First-principles data

rhombohedral AlAs4Ga6P3 (space group R3m, No. 160), uniaxial strain ∥ [11-20]: -1.5% by r2SCAN => harmonic average of the effective mass of holes over crystal directions 0.209 mₑ